DFT results

compound  symmetry  system  method  remark  result
Ti2Fe3Pt4  C2/m  (0 0 1) surface, 7.7-Å-thick slab  GGA-PBEsol  -  density of electronic states g(E) within roughly 0.2 eV on either side of the Fermi level 0.927 states/eV per atom; electron spin polarization in an energy window around EF -34.20 %; maximum site-projected spin moment 3.003 Bohr magnetons
Sc3Si2  P4/mbm  Ni substitutional on Si, substituted fraction x = 1/12  LDA  -  density of electronic states g(E) within roughly 0.4 eV on either side of the Fermi level 0.925 states/eV per atom
Hg3Te2Cl2  I213  I substitutional on Te, substituted fraction x = 1/8  rMS-RPBEl  doubtful: it includes the strain energy of another functional's geometry  substitutional energy 1.4 eV
AgCd2InSe4  I-42m  Zn substitutional on Ag, substituted fraction x = 1/4  r²SCAN  -  a 6.124 Å; c-axis lattice parameter 12.14 Å; average bond length at the dopant site (4 nearest neighbors) 2.509 Å; per-atom volume change ΔV/V0 -0.017 %